Computed values

- HgCl2 in #156, on the lattice of HgBr2: r²SCAN computed energy band gap 2.51 eV [measured: unstrained HgCl2 (Pnma): band gap 4.4 eV]
- Hf2IrPd in #139: HSE06 computed energy band gap 0.00 eV
- In3Au4Zn in #123: HSE06 computed energy band gap 0.00 eV
- Ba2CuO2F in #166, +1% biaxial strain in the (0001) plane: RS-DDH computed energy band gap 4.79 eV